## Ca<sub>2</sub>Ga<sub>3</sub>Si<sub>3</sub>O<sub>12</sub>F (P2<sub>1</sub>/m, no. 11)
r2SCAN results
theoretical density: 4.08 g/cm³
energy relative to competing phases: 30 meV/atom
atomization energy per atom: 5.78 eV atom⁻¹

## VO2F (P21/c)
r2SCAN results
theoretical density: 3.02 g/cm³
atomization energy per atom: 5.44 eV atom⁻¹

## FeBe<sub>4</sub>Al (F-43m, no. 216)
r2SCAN results
theoretical density: 3.62 g/cm³
energy relative to competing phases: -50 meV/atom
electronic density of states at the Fermi level N(E<sub>F</sub>): 0.26 per eV per atom

## ordered CaNdTe<sub>0.5</sub>Se<sub>1.5</sub> (I4/mmm, no. 139)
r2SCAN results
theoretical density: 5.44 g/cm³
energy relative to competing phases: 69 meV/atom
electronic density of states at the Fermi level N(E<sub>F</sub>): 0.31 per eV per atom

## CaFe<sub>3</sub>Ti<sub>4</sub>O<sub>12</sub> (R3, no. 146)
r2SCAN+U results
theoretical density: 4.69 g/cm³
energy relative to competing phases: 29 meV/atom

## YNi<sub>2</sub>CuBe<sub>2</sub> (Cmmm, no. 65)
PBEsol results
theoretical density: 6.47 g/cm³
energy relative to competing phases: 24 meV/atom
electronic density of states at the Fermi level N(E<sub>F</sub>): 0.47 per eV per atom

## AgCuHgSiTe4 (I-4)
r2SCAN+rVV10 results
theoretical density: 6.47 g/cm³
energy relative to competing phases: 6 meV/atom
atomization energy per atom: 2.98 eV atom⁻¹

## V<sub>3</sub>NiB<sub>5</sub> (Cmcm, no. 63)
r2SCAN results
theoretical density: 5.89 g/cm³
electronic density of states at the Fermi level N(E<sub>F</sub>): 0.433 per eV per atom

## Rb<sub>2</sub>CdGeTe<sub>4</sub> (I-42m, no. 121)
r2SCAN+rVV10 results
theoretical density: 5.17 g/cm³
energy relative to competing phases: -28 meV/atom
atomization energy per atom: 2.87 eV atom⁻¹

## Ti<sub>5</sub>Pt<sub>3</sub> (P6<sub>3</sub>/mcm, no. 193)
r2SCAN results
theoretical density: 10.48 g/cm³
energy relative to competing phases: 14 meV/atom
atomization energy per atom: 5.91 eV atom⁻¹
electronic density of states at the Fermi level N(E<sub>F</sub>): 0.64 per eV per atom

## PN<sub>3</sub>H<sub>6</sub>F<sub>2</sub> (R32, no. 155)
r2SCAN+rVV10 results
theoretical density: 1.80 g/cm³
energy relative to competing phases: 42 meV/atom
atomization energy per atom: 3.75 eV atom⁻¹

## CuBe2GaSe4 (I-42m)
r2SCAN results
theoretical density: 5.00 g/cm³
energy relative to competing phases: 26 meV/atom
atomization energy per atom: 3.79 eV atom⁻¹